1. LaYSc2Zn2In2 in P-4m2: HISS (remark: doubtful: the cell and its end members may not have kept one structure) energy of mixing from YScZnIn and LaScZnIn in the P42/mmc structure -5.060 meV/atom